Simulation summary

Calculations on Rb2HgSnTe4 (I-42m, No. 121) with the study of doping limits (r2SCAN, against HSE06's band edges) yield an n-type doping limit below the conduction band minimum of -0.18 eV.
Calculations on Ta3Te2 (I4/mmm) with r2SCAN yield a volumetric mass density of 11.47 g/cm³, an E$_{compound}$ − E$_{competing}$ phases of 40 meV/atom, a cohesion energy of 5.96 eV per atom and a total DOS at the Fermi energy of 0.47 per eV per atom.
Calculations on SrAg2In5 (Immm) with r2SCAN yield an E$_{f}$ of -0.27 eV per atom.
With HSE06+D3, we obtain for Pb$_{3}$WO$_{6}$ (P2$_{1}$/c) an E$_{f}$ of -1.50 eV per atom.
With r2SCAN+rVV10, we obtain for a TlUF$_{6}$(210) slab (Fm-3m) (remark: perhaps lowered by a distortion) a γ$_{surf}$ of 0.09 J/m2.
With r2SCAN, we obtain for CaNi$_{5}$Sb$_{3}$ (Cmcm) a theoretical bandgap of 0.00 eV.
With r2SCAN, we obtain for Dy$_{3}$Er$_{2}$S$_{6}$ (C2/m) an E$_{f}$ of -2.37 eV per atom.
Calculations on a Zr$_{2}$MnFe$_{3}$(11-23) slab (R-3m) with r2SCAN yield a γ$_{surf}$ of 2.29 J/m2.
Calculations on the (10-10) surface of Hf3Co2Zn3 (P-62m) with r2SCAN yield a vacuum work function of 4.12 eV.
Calculations on the (01-15) surface of Hf2ZrN2 (R-3m) with BEEF-vdW, on RPBE's structures yield an O adsorption energy (BEEF-vdW) of -3.64 eV.
With r2SCAN, we obtain for Ti$_{4}$TaMo (C2/m) a compression modulus of 141 GPa.
With r2SCAN, we obtain for the (101) surface of V5Si3 (I4/mcm) a γ$_{surf}$ of 2.75 J/m2.